First-principles data

According to rev-vdW-DF2, ordered Sc1.5Al0.5BN3 [Amm2] has a density of 3.228 g/cm³, a mean distance to the nearest neighbour of 1.711 Å, a lattice constant a of 5.378 Å, a lattice constant b of 2.897 Å, a lattice constant c of 17.66 Å and a mean distance from the Sc site to its 3 nearest neighbours of 2.026 Å.

At the DFT (PBE) level, Fe5Ni3 [Cmmm] shows a density of 8.210 g/cm³, a mean distance to the nearest neighbour of 2.425 Å, a lattice constant a of 6.011 Å, a lattice constant b of 7.815 Å, a lattice constant c of 3.921 Å and a mean distance from the Ni site to its 8 nearest neighbours of 2.488 Å.